{"compound": "Ga3In2As5", "space_group": "#44", "system": "-1.6% (001) biaxial strain", "method": "r²SCAN", "longest distance from Ga to its first shell of neighbours [Å]": 2.470, "strain normal to the (001) plane [%]": 1.470}
{"compound": "GaAl4Sb5", "space_group": "Imm2", "system": "+1.5% biaxial strain in the (100) plane", "method": "PBEsol", "longest distance from Ga to its first shell of neighbours [Å]": 2.678, "strain normal to the (100) plane [%]": -0.899}
{"compound": "Ga3AsSb2", "space_group": "#44", "system": "-0.8% [100] uniaxial strain", "method": "PBE", "longest distance from Ga to its first shell of neighbours [Å]": 2.688, "mean transverse strain [%]": 0.174}
{"compound": "GaInAsP", "space_group": "#8", "system": "-1% (010) biaxial strain", "method": "PBEsol", "longest distance from Ga to its first shell of neighbours [Å]": 2.495, "strain normal to the (010) plane [%]": 0.686}